Crystal & Symmetry & System & Theory & Result \\
\hline
tetragonal GeS2 & P42/nmc & Fe substitutional on Ge, 1-in-8 replacement & r²SCAN+D3(BJ) & cell length a 3.470 Å; c-axis lattice parameter 11.00 Å; average distance from the impurity site to the 4 nearest atoms 2.226 Å; relative change in mean atomic volume -0.463 % \\
Sr3WO6 & R-3 & - & DFT (r2SCAN) & cell length a 9.851 Å; c-axis lattice parameter 11.51 Å \\
cubic In2Hf6S & Fm-3m & - & DFT (r2SCAN) & cell length a 9.179 Å \\
orthorhombic Fr2Sb3 & Fmmm & - & hybrid DFT (HSE06) & cell length a 10.48 Å; lattice parameter b 11.53 Å; c-axis lattice parameter 17.39 Å; calculated density 5.132 g/cm³; average distance from each atom to its closest neighbor 3.304 Å; mean nearest-neighbour (NN) distance of antimony for a coordination number of 2 2.765 Å \\